Simulation summary

InGaZnO4 (amorphous, quench rate = 270 K/ps), O atom (bonded to 2 In and 1 Ga; 2.74 Å from the defect) at an O vacancy holding one H (charge -1; as H on metal; the missing O was bonded to 2 In and 2 Ga; nearest metals Ga at 2.1 Å, In at 2.4 Å, Ga at 2.4 Å, In at 2.8 Å and In at 3.2 Å); r²SCAN (remark: such values missed their lab check; a learned potential made the glass; it may ionize in a larger cell; metals trap two of the electrons, and in HSE06 such forms are almost never as stable as charge +1; includes a lasting rearrangement of the glass); ¹⁷O quadrupole coupling C_Q (eQV_zz/h): 4.86 MHz; EFG asymmetry parameter η: 0.61
ionizing collision of an electron with a free MoCl4Br molecule producing MoCl3Br + Cl⁺ + 2e; B2GP-PLYP-D3(BJ)//ωB97X-D3(BJ) (remark: not checked against measurements); 0 K thermochemical threshold energy: 14.92 eV
rupture of the Si–O bond of Si(OH)3-OSi(OH)3 (a molecular model of SiO2) by H2PO4⁻-assisted water attack in aqueous medium, 3 further explicit waters, etchant at 1 mol/L, associative path; r²SCAN-D4/SMD//B3LYP-D4 (remark: this method missed its lab check); Gibbs energy of activation at 25 °C taken as the largest increase from the reactants or any preceding minimum: 68.8 kJ/mol; log10 of the Eyring rate constant per bond (s⁻¹) at 25 °C and 1 M etchant: 0.7
3C-SiC (F-43m), Ta on C's site, charge +3, Ta relaxed off the site, like an interstitial beside a vacancy, no free-carrier scattering, 1e20 defects/cm³; PBEsol (partly with r²SCAN force constants) + T-matrix and Boltzmann transport (remark: the same calculation in r2SCAN missed its lab check on dopants that give free carriers); mode-averaged phonon scattering rate at 2 THz due solely to defect-induced mass disorder: 4.6 ns⁻¹; mode-averaged phonon scattering rate at 3 THz due solely to defect-induced mass disorder: 67 ns⁻¹; mode-averaged phonon scattering rate at 4 THz due solely to defect-induced mass disorder: 770 ns⁻¹; mode-averaged phonon scattering rate at 6 THz due solely to defect-induced mass disorder: 120 ns⁻¹; mode-averaged phonon scattering rate at 8 THz due solely to defect-induced mass disorder: 66 ns⁻¹; mode-averaged phonon scattering rate at 12 THz due solely to defect-induced mass disorder: 94 ns⁻¹
adlayer of Me-amd on Sc/Si-terminated ScSi(010) (axes c < a < b), 1.16 nm² cell, Me-amd: N,N'-dimethylacetamidinate; RPBE//rev-vdW-DF2 (remark: not checked against measurements; a forced packing, past saturation); average formation energy ΔE_form per adsorbed species at 4.3 adsorbates/nm², with gaseous CH4, NH3 and H2 as references: 5.33 eV
O_S in free-standing monolayer Janus 2H-MoSSe; rev-vdW-DF2; equilibrium charge state at midgap: 0.00 e
Ir_2 cluster on monolayer WSe2, unreacted with the surface; r²SCAN+rVV10 (remark: this method missed its lab check; rests on an intact structure that is metastable against reacting with the surface; its magnetic state differs between methods; the flat form isn't level); energy of the heaped or upright form less the flat-lying form: -0.26 eV
reaction Ti(N(CH3)2)N* → Ti(N(CH3)2)* + N* on N/Ti-terminated TiN(100); r²SCAN+rVV10//rev-vdW-DF2 (remark: this method puts whole depositions too far uphill); reaction energy at infinite separation of the adsorbed species: 3.13 eV
polar orthorhombic (Pca21) ZrO2 with Tb on 6.25% of the cation sites and compensating vacancies on 1.56% of the O sites, stress-free, one quasi-random Zr30Tb2O63 cell; GGA-PBEsol (remark: not checked against measurements); a: 5.261 angstrom; lattice constant b: 5.075 angstrom; lattice constant c: 5.109 angstrom
copper (Cu) (No. 225), free-standing (111) slab, 1.86 nm thick,, 9 atomic layers, with 9 H atoms/nm² adsorbed in an ordered layer on the top face; RPBE on rescaled r²SCAN geometries; density of states at the Fermi energy per conductor atom: 0.317 states/(eV atom)
S replacing Ni at the (111) twin boundary in NiSi with the MnP structure, one solute atom per 1.14 nm²; GGA-PBEsol (remark: not checked against measurements); segregation energy at the most stable site, relative to a substitutional site in bulk NiSi (negative = favorable segregation): -1.56 eV
amorphous InZnO_x (In/Zn = 1/3), Zn atom (bonded to 4 O; 3.91 Å from the defect) at an O vacancy holding one H (charge -1; as H on metal; the missing O was bonded to 1 In and 3 Zn; nearest metals Zn at 1.9 Å, Zn at 2.0 Å, Zn at 2.1 Å, In at 2.1 Å and Zn at 3.0 Å); r²SCAN (remark: such values missed their lab check; a learned potential made the glass; it may ionize in a larger cell; metals trap two of the electrons, and in HSE06 such forms are almost never as stable as charge +1); ⁶⁷Zn quadrupolar coupling constant C_Q: 33.6 MHz; EFG asymmetry parameter η: 0.86
initially bare rutile TiO2(110), after replacing 5.2 O per nm² by 2 Cl each, 1.15 nm² cell; r²SCAN+rVV10 (remark: a rebuilt layer, which a real surface needn't reach; sensitive to the slab's thickness); VBM of the upper half of the slab vs. vacuum: -8.41 eV; conduction band minimum of the slab's upper half relative to vacuum: -6.14 eV
bond scission of adsorbed CH2NC(CH2)N that gives CH2CN* and CH2N* on the Si-terminated (111) surface of NiSi2; RPBE//rev-vdW-DF2 (remark: not checked against measurements); reaction energy at infinite separation of the adsorbed species: 0.06 eV
loss of one F atom from adsorbed BF2 to the W(110) surface, leaving BF* and F*; rev-vdW-DF2; B-F separation at the saddle point for the dissociating bond: 1.83 angstrom; ν‡ (magnitude of the imaginary frequency, fixed slab): 257 1/cm; net Bader charge of the adsorbate at the transition state: -0.87 e; zero-point vibrational energy correction to the forward reaction barrier: -0.05 eV
vacuum-separated HfO2 (100) slab containing 8 cation planes and constructed from the tetragonal structure (space group P42/nmc), indexed on a 3.6 × 3.6 × 5.2 Å cell, with 3 HF taken up on each face per 37 Å² cell; PBEsol on r²SCAN+rVV10 geometries (remark: not checked against measurements); bulk energy difference ΔE, parent phase minus monoclinic (P21/c) phase: 134.8 meV per cation